formula	symmetry	system	theory	remark	result
double perovskite AlO6Sr2Ta	Fm-3m, no. 225	In at the Ta position (In_Ta), 1-in-4 replacement	r2SCAN meta-GGA	doubtful	total magnetic moment per cell 1.991 Bohr magnetons
Hg3Zn5FeSe9	P3	far pair	DFT (PBEsol)	doubtful: the moment doesn't fit the electron count, so bands are partly filled on this k-mesh	total magnetic moment per cell 8.222 Bohr magnetons; largest atomic spin magnetic moment 3.246 Bohr magnetons